## low-cristobalite SiO₂(101) carrying 4.9 NH₂ per 100 Å², reaction N-H* + BCl3 → N-BCl2* + HCl (first ligand exchange), 1.63 nm² surface cell
r2SCAN+rVV10 results
remark: the surface is metastable, as it has a lower form
highest occupied level of the slab (before the step, relative to vacuum): -5.93 eV
lowest unoccupied level of the slab (before the step, relative to vacuum): -0.50 eV
highest occupied level of the slab (after the step, with any gaseous product gone, relative to vacuum): -6.14 eV
lowest unoccupied level of the slab (after the step, with any gaseous product gone, relative to vacuum): -0.92 eV

## β-Si₃N₄(0001) (NH₂: 6.0/nm², NH: 6.0/nm²), reaction N-H* + SiH3(NEt2) → N-SiH3* + HNEt2 (first ligand exchange), 1.50 nm² surface cell
r2SCAN+rVV10 results
highest occupied level of the slab (before the step, relative to vacuum): -4.24 eV
lowest unoccupied level of the slab (before the step, relative to vacuum): -0.54 eV
change in the cell's outward dipole (at the transition state, from the surface before the step): -0.09 e Å

## (110) surface of silicon with every outermost atom terminated by a single hydrogen atom, etch step (*Si)Si(OH)3 + H2O(g) + H2O(g) → *SiH + H2O(g) + Si(OH)4(g) (H2O breaking the last Si-Si back bond, with a second H2O as the proton's relay; once the site has reacted with 2 H2O), 1.25 nm² supercell
r2SCAN+rVV10 results
remark: its k-points omit Γ, so the gap may be too wide
highest occupied level of the slab (before the step, relative to vacuum): -5.21 eV
lowest unoccupied level of the slab (before the step, relative to vacuum): -3.14 eV